Simulation summary

r2SCAN+rVV10 gives B2 potassium fluoride an ε<sub>s</sub> of 7.5. Measurements on KF (NaCl type, Fm-3m) find a static permittivity of 5.5 (infrared reflectivity oscillator fit). HSE06 hybrid DFT gives Sc(CN2)F [C2/m] an ε<sub>s</sub> of 7.8. r2SCAN+rVV10 gives As<sub>2</sub>GeSe<sub>2</sub>Si [No. 52] an ε<sub>s</sub> of 10.1. r2SCAN meta-GGA gives CsN3 [C2/m] an ε<sub>s</sub> of 6.5. HSE06 hybrid DFT gives Hg<sub>2</sub>O<sub>8</sub>Te<sub>2</sub>W [No. 15] an ε<sub>s</sub> of 11.5. HSE06 hybrid DFT predicts that hafnium oxide phosphate [No. 64] has an ε<sub>s</sub> of 9.7. r2SCAN meta-GGA predicts that CsCuMgS<sub>2</sub> [No. 119] has an ε<sub>s</sub> of 8.9. r2SCAN meta-GGA predicts that Ba3In2WO9 [P-3m1] has an ε<sub>s</sub> of 31.6. r2SCAN+rVV10 gives CaCl<sub>6</sub>Pb<sub>2</sub> [No. 71] an ε<sub>s</sub> of 18.9. r2SCAN meta-GGA predicts that TiGeO4 [P21212] has an ε<sub>s</sub> of 29.8. r2SCAN meta-GGA gives sodium orthotantalate [No. 12] an ε<sub>s</sub> of 6.8. r2SCAN+D4 predicts that C<sub>2</sub>N<sub>4</sub>Zr [No. 60] has an ε<sub>s</sub> of 13.9.